Calculated properties

At the DFT-r2SCAN level, the Al-rich antiphase boundary on (1 0 0) with displacement vector 1/2[1 -1 1] in CsCl-type NiAl shows an excess volume per area (against the perfect crystal with as many atoms) of 0.40 Å, a shortest Al-Al distance of 2.78 Å, a shortest Al-Ni distance of 2.43 Å and a shortest Ni-Ni distance of 2.86 Å. According to DFT-r2SCAN, the asymmetric 48.2° grain boundary (5 -7 1)/(-1 -1 1) (Σ15) in L12 Zr3Al has an excess volume per area of 0.13 Å, a shortest Al-Al distance of 2.64 Å, a shortest Al-Zr distance of 2.78 Å and a shortest Zr-Zr distance of 2.77 Å. At the DFT-r2SCAN level, the asymmetric 46.4° grain boundary (12 -11 5)/(16 -3 -5) (Σ29) in CsCl-type RuAl shows an excess volume per area of 0.28 Å, a shortest Al-Al distance of 2.57 Å, a shortest Al-Ru distance of 2.34 Å and a shortest Ru-Ru distance of 2.36 Å. According to DFT-r2SCAN, the asymmetric 27.8° grain boundary (2 -8 7)/(-10 4 1) (Σ13) in fcc Ir has an excess volume per area of 0.32 Å and a shortest Ir-Ir distance of 2.44 Å. According to DFT-r2SCAN, the asymmetric 52.2° grain boundary (5 -11 3)/(-5 -9 7) (Σ31) in L12 Al3Sc has an excess volume per area of 0.40 Å, a shortest Al-Al distance of 2.51 Å, a shortest Al-Sc distance of 2.66 Å and a shortest Sc-Sc distance of 3.03 Å. At the DFT-r2SCAN level, the stacking fault on (1 1 0) with displacement vector 1/4[1 -1 1] in C11b WSi2 shows an excess volume per area of -0.06 Å, a shortest Si-Si distance of 2.57 Å, a shortest Si-W distance of 2.59 Å and a shortest W-W distance of 3.18 Å. At the DFT-r2SCAN level, the Al-rich antiphase boundary on (1 0 0) with displacement vector 1/2[1 -1 1] in CsCl-type OsAl shows an excess volume per area (against the perfect crystal with as many atoms) of -0.16 Å, a shortest Al-Al distance of 2.66 Å, a shortest Al-Os distance of 2.50 Å and a shortest Os-Os distance of 2.99 Å. At the DFT-r2SCAN level, the asymmetric 52.2° grain boundary (5 -11 3)/(-5 -9 7) (Σ31) in fcc Cu shows an excess volume per area of 0.23 Å and a shortest Cu-Cu distance of 2.28 Å. At the DFT-r2SCAN level, the complex stacking fault on (1 1 1) with displacement vector 1/6[1 1 -2] in L12 Al3Li shows an excess volume per area of 0.02 Å, a shortest Li-Li distance of 2.86 Å, a shortest Li-Al distance of 2.80 Å and a shortest Al-Al distance of 2.80 Å. At the DFT-r2SCAN level, the antiphase boundary on (0 0 1) with displacement vector 1/2[1 0 0] in fluorite PtAl2 shows an excess volume per area of 0.04 Å, a shortest Al-Al distance of 2.95 Å, a shortest Al-Pt distance of 2.55 Å and a shortest Pt-Pt distance of 2.96 Å. At the DFT-r2SCAN level, the asymmetric 46.4° grain boundary (12 -11 5)/(16 -3 -5) (Σ29) in fcc Rh shows an excess volume per area of 0.28 Å and a shortest Rh-Rh distance of 2.40 Å. At the DFT-r2SCAN level, the iridium-rich antiphase boundary in CsCl-type IrAl lying on (1 0 0) with a phase shift of 1/2[1 1̄ 1] shows an excess volume per area (against the perfect crystal with as many atoms) of 0.30 Å, a shortest Al-Al distance of 2.99 Å, a shortest Al-Ir distance of 2.52 Å and a shortest Ir-Ir distance of 2.89 Å. According to DFT-r2SCAN, an asymmetric grain boundary in MnP-type NiSi with boundary planes (1̄ 3̄ 5) and (2̄ 0 1) and a misorientation angle of 64° has an excess volume per area of 0.16 Å, a shortest Si-Si distance of 2.39 Å, a shortest Si-Ni distance of 2.19 Å and a shortest Ni-Ni distance of 2.41 Å. At the DFT-r2SCAN level, the asymmetric 44.4° grain boundary (1 -11 5)/(-1 -1 1) (Σ21) in fcc Al shows an excess volume per area of 0.37 Å and a shortest Al-Al distance of 2.62 Å. According to DFT-r2SCAN, the asymmetric 27.8° grain boundary (2 -8 7)/(-10 4 1) (Σ13) in bcc Mo has an excess volume per area of 0.21 Å and a shortest Mo-Mo distance of 2.43 Å. According to DFT-r2SCAN, the asymmetric 50.1° grain boundary (2 -3 0)/(-2 8 -7) (Σ39) in fluorite NiSi2 (remark: a lower structure may exist; may depend on the cell's size) has an excess volume per area of 0.43 Å, a shortest Si-Si distance of 2.33 Å, a shortest Si-Ni distance of 2.17 Å and a shortest Ni-Ni distance of 2.41 Å.